First-principles data

Crystal; Symmetry; System; Functional; Conduction band minimum below the vacuum level [eV]
KBaHgSb; F-43m; (110) surface, 11.6 Å film; N12-SX; 1.8
Rb4GaI5; I4; (100) surface, 11.2 Å film; SG4; 1.5
MgZn2Se3; I-4m2; (100) surface, 10.1 Å film; PBEsol+D3; 3.8
celestite (SrSO4); -; (001)-oriented surface, 6.9 Å film; HSE06; 1.5